Calculated properties

gaseous SnCpMe3, name: (cyclopentadienyl)trimethyltin by ωB97M-V without VV10//ωB97X-D3(BJ) (remark: not checked against measurements) => isotropic static electronic polarizability 20.1 Å^3
(101) surface of α-cristobalite SiO₂ with 4.9 Q³ silanols/nm², band of the twist of CH2 bonded to C and Si (mixed with the rock of CH3 bonded to C; the lower in wavenumber of 2 such; one mode per cell) at the reacting site after the step O-H* + Si(nPr)Cl3 → O-Si(nPr)Cl2* + HCl, in-plane cell area of 1.6 nm² by PBEsol (remark: not checked against measurements; the product may have lower forms) => out-of-plane IR intensity per cell 1.5 km/mol
Ge(110) covered by 1 ML H (one per top Ge atom), etch step (*Ge)GeF3 + HF(g) + NH3(g) → *GeH + GeF4(g) + NH3(g) (HF breaking the last Ge-Ge back bond, with NH3 as the proton's relay; once the site has reacted with 2 HF), surface area of 1.36 nm² per cell by HSE06-D3(BJ)//r2SCAN+rVV10 (remark: r2SCAN+rVV10 missed its lab check on barriers; a higher saddle may lie on the way; a lower path may exist; the saddle covers only a later part of the step) => activation energy Ea, referenced to the adsorbed state 0.78 eV, relative energy of the transition state, with the separated reactants as zero -0.21 eV
WSi₂ (I4/mmm, tetragonal), C11b-type structure, isotropic in-plane tensile strain in (100), perpendicular lattice spacing optimized by r2SCAN => stored elastic energy when biaxially strained by 0.8% 3.0 meV atom⁻¹, stored elastic energy when biaxially strained by 2% 18.1 meV atom⁻¹, stored elastic energy when biaxially strained by 4% 68.1 meV atom⁻¹, stored elastic energy when biaxially strained by 6% 143.8 meV atom⁻¹, stored elastic energy when biaxially strained by 8% 238.4 meV atom⁻¹
unsupported (101) slab of rutile TiO₂ (space group P42/mnm) containing 6 cation layers, 2×1 in-plane cell, NH takes the place of 2 of the oxygen atoms per 50 Å² of each surface by r2SCAN+rVV10 (remark: not checked against measurements; sensitive to the arrangement of H; the k-mesh can miss a band edge) => Eea relative to the bulk conduction-band edge (mean of both sides) 4.39 eV
Ba2Cd3Bi4 (Cmce), r2SCAN structure, axes a < c < b by HSE06 (remark: without dispersion, so weakly bound layers or chains may lie too far apart) => ballistic conductance per unit area across the (001) plane 0.125 ×10¹⁵ S/m², ballistic conductance per unit area across the (100) plane 0.283 ×10¹⁵ S/m², ballistic conductance per unit area across the (010) plane 0.0792 ×10¹⁵ S/m², ballistic conductance per unit area across the (110) plane 0.265 ×10¹⁵ S/m², ballistic conductance per unit area across the (101) plane 0.246 ×10¹⁵ S/m², ballistic conductance per unit area across the (011) plane 0.118 ×10¹⁵ S/m²
Al₂O₃-on-Al₀.₂₅Ga₀.₇₅N heterostructure with (0001) substrate orientation, Ga atom (bonded to 3 N at 1.87 to 1.90 Å; 2.2 Å from the defect's centre; 1.3 Å into the Al0.25Ga0.75N from the interface at the Ga face (0001) of Al0.25Ga0.75N) at an O vacancy (charge +2; 0.8 Å into the amorphous Al2O3 from the interface at the Ga face (0001) of Al0.25Ga0.75N) in a stack by PBEsol ΔSCF on HSE06 geometries (remark: atoms' shifts narrowly missed their lab check; one small model of the interface; the glass has partly ordered) => Ga 2p XPS peak shift towards higher binding energy from the mean peak position inside defect-free Al₀.₂₅Ga₀.₇₅N 1.46 eV, Ga 2p binding energy shift due to initial-state effects, relative to the line averaged over the Al₀.₂₅Ga₀.₇₅N interior before the defect is introduced 1.47 eV, core-hole relaxation part of the Ga 2p chemical shift with respect to the mean line inside the defect-free Al₀.₂₅Ga₀.₇₅N -0.01 eV
clean Si(001)-2×1, reaction NH3(g) → NH2* + H* (dissociative adsorption) at facing atoms of two dimer rows (bare Si and bare Si), 2.36 nm² cell by HSE06-D3(BJ)//r2SCAN+rVV10 (remark: r2SCAN+rVV10 missed its lab check on barriers; its electronic state is in doubt; the path was followed in a higher electronic state) => forward barrier from the adsorbed state 1.42 eV, energy of the activated complex with the isolated reactants taken as zero -0.25 eV, backward energy barrier 1.82 eV